PBEsol+DMFT gives a neutral Ga vacancy in TaMn4Ga (F-43m) (24-atom cell) a largest lasting moment of a d shell in the paramagnet of 0.902 μB and a largest instantaneous moment of a d shell of 2.182 μB.

PBEsol+DMFT gives Ti₃CoCu₂S₈ (No. 166) a largest lasting moment of a d shell in the paramagnet of 0.500 μB and a largest instantaneous moment of a d shell of 1.460 μB.